Calculations on ScBi$_2$AlO$_6$ in R-3 with MACE-MPA-0 (machine-learned potential) yield an elastic constant C44 of 51.26 GPa, a Poisson's ratio (Hill average) of 0.231, a longitudinal speed of sound in a polycrystal of 4.946 km/s, a transverse speed of sound in a polycrystal of 2.925 km/s and an elastic Debye temperature of 412.8 K.